Formula & Symmetry & System & Theory & Remark & Result \\
\hline
7.6×10²⁰ cm⁻³ Ge-doped SiC (polytype 3C, F-43m, Si-site dopant fraction 1.56%) & - & neutral dopants on a regular lattice, r2SCAN cell of the dopant-free crystal, SOC off & r²SCAN & not checked against measurements & number of free carriers per dopant in the host's bands 0.00 \\
reaction Ru(Me-amd)2* + O* → Ru(Me-amd)* + CH3NC(CH3)(O)NCH3* on Ru(10-15) & - & Me-amd: N,N'-dimethylacetamidinate & r²SCAN+rVV10//rev-vdW-DF2 & the same calculation in rev-vdW-DF2 missed its lab check; the saddle is only one stage's, and another may be higher; the barrier may be too low, as DFT didn't follow the whole path; the barrier may be far too high, as the path may not begin at the reactant's lowest pose; DFT didn't follow the whole path & activation barrier from the separately adsorbed reactants 1.99 eV \\
Li2PdIn & F-43m & after r2SCAN structural relaxation & GGA-PBEsol & - & mean Fermi velocity 9.37 ×10⁵ m/s \\
the aqueous half-reaction [VOCl2(H2O)3]⁺ + H⁺ + e⁻ ⇌ [VCl2(OH)(H2O)3]⁺ & - & - & PBE0-D3(BJ)/SMD//B3LYP-D4 with 12 explicit outer waters & the method's mean absolute error on like measurements is 0.19 V & standard reduction potential vs SHE 1.20 V \\
Zr4Al3 & P6/mmm & Zr on Al's site paired with one Al vacancy & RPBE + transition-state theory with r²SCAN vibrations & the same calculation in r2SCAN missed its lab check on diffusion in compounds & log10 of the defect's own diffusion coefficient in cm²/s at 300 °C (in the basal plane) -17.9 \\
gaseous PBr2 & - & - & PBE0-D3(BJ) & - & dipole moment 0.37 D; HOMO energy -6.59 eV; calculated HOMO-LUMO gap 3.29 eV; zero-point energy 5.8 kJ/mol; standard entropy at 298 K 310 J/(mol K); harmonic wavenumber of the strongest infrared band 418 cm-1 \\
underdense amorphous InGaZnO4 of density 5.53 g/cm³ & - & In atom (bonded to 6 O; 3.18 Å from the defect) at interstitial H (charge -1; as H on metal; nearest metals Zn at 1.6 Å, Zn at 1.7 Å, In at 3.2 Å, In at 3.4 Å and Zn at 3.4 Å) & LAK on r²SCAN geometries & such values missed their lab check, which had only other elements; a learned potential made the glass; usually not the lowest form at this charge & quadrupole coupling C_Q of ¹¹⁵In 265 MHz \\
lone Sn atom on a substrate-free pristine 1H-MoSe2 single layer & - & at the top of the penetration barrier & r²SCAN+rVV10 & - & distance from the sheet's mid-plane 0.88 Å; Bader charge of Sn 0.75 e; Hirshfeld moment of Sn 0.00 μB; net spin moment 0 μB; shortest Sn-Se distance 2.44 Å; shortest Sn-Mo distance 2.54 Å \\
amorphous Al2O3 with 7.2 OH per nm² & - & reaction [C4H7O2]* + Mo(CO)6 → [C4H7O2]Mo(CO)5* + CO at a full inhibitor layer of butanoic acid (bound by nPrCOOH + OH* → C4H7O2* + H2O; 4.5 per nm²), less one molecule per cell,, 1.11 nm² cell & rev-vdW-DF2//r²SCAN+rVV10 & not checked against measurements; one patch of a glass that a learned potential made; the reference layer relaxed to a lower form; the slab has a lower form & reaction energy (from the separated reactants to the adsorbed products) 0.60 eV; reaction energy (from the separated reactants to the separated products) 0.63 eV \\
amorphous ternary oxide containing indium and zinc in a mole ratio of 1 to 3 & - & O atom (bonded to 3 In and 1 Zn; 3.74 Å from the defect) at an O vacancy holding one H (charge +1; as H on metal; the missing O was bonded to 3 In and 1 Zn; nearest metals Zn at 2.0 Å, In at 2.1 Å, In at 2.2 Å, In at 2.7 Å and Zn at 2.8 Å) & r²SCAN & such values missed their lab check; a learned potential made the glass & quadrupole coupling C_Q of ¹⁷O -1.57 MHz; field-gradient asymmetry η 0.40 \\
wurtzite CdSe & - & Sb on the Se site (Sb_{Se}) & r²SCAN+rVV10 & the spin is unsure & unpaired electrons (charge +3) 0.0; unpaired electrons (charge +1) 2; unpaired electrons (charge 0) 1; unpaired electrons (charge -1) 0.0; local moment on the Sb atom (charge +1, in its PAW sphere) 0.45 μB \\
Pt_2 cluster on the clean AlN(10-10) surface & - & adsorption only, no surface reaction & rev-vdW-DF2 & the same calculation in r2SCAN+rVV10 missed its lab check & energy of the heaped or upright form less the flat-lying form 1.74 eV \\
reaction ZrI4(g) + e⁻ → ZrI3⁻(g) + I(g) & - & - & r²SCAN-D4//ωB97X-D3(BJ) & not checked against measurements; a ground state's spin is unsure & thermochemical threshold energy at 0 K 1.62 eV \\
α-cristobalite SiO2(101) with a single-silanol density of 4.9 nm⁻² & - & loss peak (mostly the O-H stretch of weakly hydrogen-bonded OH bonded to Si) in the infrared difference spectrum (after less before, reacting groups only, field normal to the surface, 20 cm-1 line width) of the step O-H* + Hf(OMe)4 → O-Hf(OMe)3* + MeOH, in-plane cell area of 1.6 nm² & r²SCAN+rVV10 & not checked against measurements; the product may have lower forms & infrared intensity lost (per cell, as that of one line of the same height) 50 km/mol \\
anatase polymorph of TiO2 with substitution of 1 Ti by Sc and 1 O by Cl in every 8 formula units & - & most favorable arrangement found, P1 symmetry, no external stress, a ≤ b in the ideal anatase frame & PBEsol on r²SCAN+rVV10 geometries & not checked against measurements; functionals give different space groups & mean Born effective charge of O along a -3.14 e; mean Born effective charge of O along b -2.85 e; mean Born effective charge of O along c -2.83 e; mean Born effective charge of Cl along a -0.35 e; mean Born effective charge of Cl along b -2.14 e; mean Born effective charge of Cl along c -0.94 e \\
detachment of acac from SiH2 in SiH2OC(CH3)(CHC(CH3)(O))* on Ni(111), with both fragments remaining adsorbed & - & acac: acetylacetonate & optB88-vdW//rev-vdW-DF2 & not checked against measurements & reaction energy (each species adsorbed separately) 0.30 eV \\